DFT results

Experiment gives CsI (Pm-3m) a band gap of 6.4 eV. CsCl-type CsI (space group Pm-3m) was studied in CAM-B3LYP, where its calculated band gap by CAM-B3LYP equals 7.74 eV.